DFT results

With PBEsol, we obtain for a (001)-oriented film of Nb2 Ta8 Zr1 (~7 Å thick, indexed on the ordered crystal's axes, outermost Ta replaced by V) an E_vac − E_F of 3.88 eV.

With rVV10, we obtain for a neutral vanadium vacancy (Vac_V) (site 4 of 4) in Mo1 S1 Se9 V4 [R3m, no. 160] (45-atom simulation cell) an average outward movement of the atoms coordinating the defect site of -0.011 Å and a maximum change in position of a host atom of 0.086 Å.

Calculations on B3 Fe1 Mn1 [Cmcm, no. 63] with LDA yield a magnetic moment of 0.69 μB per atom.

Calculations on a (010) film of Ru2Si (about 8 Å thick, with Co for the outermost Ru) with PBEsol yield an E_vac − E_F of 4.78 eV.

With HSE06, we obtain for Cl substituting for O (site 2 of 3) in KInGe2O6 [C2/c] (1 in 24) a calculated widest band gap in the vicinity of the Fermi level of 3.818 eV and a calculated occupied-unoccupied gap of 0.000 eV.

Calculations on the H6 Ir1 Na1 Pb1 (110) surface [F-43m, no. 216] (film 10.4 angstroms in thickness) with optB88-vdW yield an electron affinity of 2.87 eV.

With r2SCAN, we obtain for P1 Pd4 Sb3 Sr2 [P-4m2, no. 115] a unit cell dimension a of 4.603 Å and a lattice constant c of 10.51 Å.

Calculations on Br6 Ge1 Sc1 Tl1 [P312, no. 149] with LDA yield a calculated band gap of 2.56 eV.

Calculations on the Ag1 Au1 Cu1 Sn1 (11-20) surface [P3m1, no. 156] (film 8.4 angstroms in thickness) with PBEsol yield a calculated band gap of 0.00 eV.

Calculations on a neutral Ru vacancy (V_Ru) in Ir1 Ru2 Si3 [P4/mmm, no. 123] (24-atom simulation cell) with optB88-vdW yield a DOS near E_F (about ±0.4 eV) of 0.400 states/eV per atom.

Calculations on Au1 Cu1 Rh2 Sc4 [R-3m, no. 166] with HSE06 yield a DOS near E_F (about ±0.2 eV) of 0.449 states/eV per atom.

With r2SCAN, we obtain for the Ba1 In3 Sr2 (101) surface [P4/mmm, no. 123] (film 7.7 angstroms in thickness) a mean nearest-neighbour distance of 3.377 Å, a separation of the film's two opposite outermost atomic planes of 6.157 Å and a shortest interatomic distance of 3.085 Å.

Calculations on the Ge2 Sc1 Y1 (010) surface [Pmc21, no. 26] (film 11.1 angstroms in thickness) with r2SCAN yield an E_vac − E_F of 3.49 eV.

With SCAN+rVV10, we obtain for a S atom occupying a Te lattice site (S_Te) (12-fold site) in keithconnite (Pd20Te7) (1/14 substitution) a DOS near E_F (about ±0.4 eV) of 0.430 states/eV per atom.

With r2SCAN, we obtain for a neutral Te vacancy (V_Te) (site 1 of 4) in Cd3 Te4 Zn1 [Pmc21, no. 26] (32-atom simulation cell) an average outward movement of the atoms coordinating the defect site of -0.321 Å and a maximum change in position of a host atom of 0.900 Å.

Calculations on Ac4 Cu4 O4 S3 Se1 [I4mm, no. 107] with PBEsol yield an atomic volume of 17.8 Å^3/atom.

With r2SCAN, we obtain for a neutral Sn vacancy (V_Sn) (next to 1 Ge, 2 Si and 1 Sn) in Ge4 Si7 Sn5 [Pm, no. 6] (32-atom simulation cell) an average outward movement of the atoms coordinating the defect site of -0.642 Å and a maximum change in position of a host atom of 2.457 Å.

With HSE06, we obtain for a neutral I-on-Mn antisite defect (I_Mn) in I6 Mn1 Rb2 [Fm-3m, no. 225] (36-atom simulation cell) a total spin magnetic moment of the cell of 10 Bohr magnetons and a maximum spin magnetic moment on a single atom of 4.222 Bohr magnetons.

With r2SCAN, we obtain for Al4 Hf1 Ir5 [P4/mmm, no. 123] a formation energy of -1.06 eV per atom.

Calculations on the (010) surface of Ba5Bi2O2 [C2/m] (11.1 Å film) with HISS yield a calculated lowest direct bandgap of 0.396 eV.

Calculations on Bi2 Ge2 Mn1 Pt7 [I4/mmm, no. 139] with PBEsol yield a DOS near E_F (about ±0.4 eV) of 0.544 states/eV per atom, a DOS spin polarization near E_F of 17.52 % and a maximum spin magnetic moment on a single atom of 3.548 Bohr magnetons.

Calculations on a Sb atom occupying a Se lattice site (Sb_Se) (site 6 of 7) in Pt2 S1 Se7 Ti2 [P3m1, no. 156] (1/21 substitution) with MS-B86bl (remark: doubtful: it includes the strain energy of another functional's geometry) yield a substitution energy of 1.71 eV.

With r²SCAN+SOC, we obtain for the (100) surface of ThZn4 [I4/mmm] (4.2 Å film) a calculated band gap of 0.00 eV.

With PBEsol, we obtain for a neutral Ba vacancy (V_Ba) in Ag1 Ba1 Si1 [Immm, no. 71] (24-atom simulation cell) a DOS near E_F (about ±0.4 eV) of 0.594 states/eV per atom.